{"compound": "orthorhombic La2YMg", "space_group": "Pmmm", "method": "GGA-PBEsol", "ν_VRH": 0.270, "longitudinal acoustic velocity (polycrystalline average) [km/s]": 3.321, "v_t (polycrystal) [km/s]": 1.865, "Debye temperature from elastic constants [K]": 196.2}
{"compound": "CoGe2", "space_group": "Fm-3m", "method": "PET-OMAD-S (machine-learned potential)", "ν_VRH": 0.336, "longitudinal acoustic velocity (polycrystalline average) [km/s]": 4.856, "v_t (polycrystal) [km/s]": 2.413, "Debye temperature from elastic constants [K]": 331.1}
{"compound": "LiNbOsGe", "space_group": "F-43m", "method": "GGA-PBEsol", "ν_VRH": 0.306, "longitudinal acoustic velocity (polycrystalline average) [km/s]": 5.399, "v_t (polycrystal) [km/s]": 2.852, "Debye temperature from elastic constants [K]": 393.1}
{"compound": "PtPdAgMg", "space_group": "Pmmm", "method": "GGA-PBEsol", "ν_VRH": 0.325, "longitudinal acoustic velocity (polycrystalline average) [km/s]": 4.444, "v_t (polycrystal) [km/s]": 2.264, "Debye temperature from elastic constants [K]": 303.2}
{"compound": "Hf3SnO8", "space_group": "P-43m", "method": "GGA-PBEsol", "ν_VRH": 0.387, "longitudinal acoustic velocity (polycrystalline average) [km/s]": 5.637, "v_t (polycrystal) [km/s]": 2.418, "Debye temperature from elastic constants [K]": 367.2}
{"compound": "SnCoGe", "space_group": "F-43m", "method": "GGA-PBEsol", "ν_VRH": 0.366, "longitudinal acoustic velocity (polycrystalline average) [km/s]": 4.524, "v_t (polycrystal) [km/s]": 2.077, "Debye temperature from elastic constants [K]": 271.7}
{"compound": "Ba2AuCu", "space_group": "Fm-3m", "method": "HSE", "ν_VRH": 0.289, "longitudinal acoustic velocity (polycrystalline average) [km/s]": 2.490, "v_t (polycrystal) [km/s]": 1.356, "Debye temperature from elastic constants [K]": 141.5}
{"compound": "cubic SrMg4Sc", "space_group": "F-43m", "method": "GGA-PBEsol", "ν_VRH": 0.272, "longitudinal acoustic velocity (polycrystalline average) [km/s]": 5.026, "v_t (polycrystal) [km/s]": 2.813, "Debye temperature from elastic constants [K]": 313.4}
{"compound": "cubic Ba2NbSnO6", "space_group": "Fm-3m", "method": "HSE", "ν_VRH": 0.288, "longitudinal acoustic velocity (polycrystalline average) [km/s]": 6.003, "v_t (polycrystal) [km/s]": 3.277, "Debye temperature from elastic constants [K]": 442.9}
{"compound": "CaPdAg4", "space_group": "F-43m", "method": "HSE", "ν_VRH": 0.325, "longitudinal acoustic velocity (polycrystalline average) [km/s]": 3.768, "v_t (polycrystal) [km/s]": 1.921, "Debye temperature from elastic constants [K]": 237.2}
{"compound": "Sc2ZrO", "space_group": "Cmmm", "method": "GGA-PBEsol", "ν_VRH": 0.286, "longitudinal acoustic velocity (polycrystalline average) [km/s]": 5.956, "v_t (polycrystal) [km/s]": 3.259, "Debye temperature from elastic constants [K]": 420.6}
{"compound": "cubic Sn4BN3", "space_group": "Pm-3m", "method": "GGA-PBEsol", "ν_VRH": 0.256, "longitudinal acoustic velocity (polycrystalline average) [km/s]": 5.803, "v_t (polycrystal) [km/s]": 3.322, "Debye temperature from elastic constants [K]": 458.2}
{"compound": "cubic Zr6PtIn", "space_group": "Pm-3", "method": "HSE12", "ν_VRH": 0.308, "longitudinal acoustic velocity (polycrystalline average) [km/s]": 4.775, "v_t (polycrystal) [km/s]": 2.513, "Debye temperature from elastic constants [K]": 302.3}
{"compound": "orthorhombic MoRh2Zn", "space_group": "Pmmm", "method": "GGA-PBEsol", "ν_VRH": 0.312, "longitudinal acoustic velocity (polycrystalline average) [km/s]": 5.893, "v_t (polycrystal) [km/s]": 3.078, "Debye temperature from elastic constants [K]": 427.1}
{"compound": "cubic Ba2TiGeO6", "space_group": "Fm-3m", "method": "DFT-LDA", "ν_VRH": 0.238, "longitudinal acoustic velocity (polycrystalline average) [km/s]": 7.267, "v_t (polycrystal) [km/s]": 4.263, "Debye temperature from elastic constants [K]": 615.3}
{"compound": "cubic Rb3WS4", "space_group": "I-43m", "method": "PET-MAD-S 1.6 (machine-learned potential)", "ν_VRH": 0.268}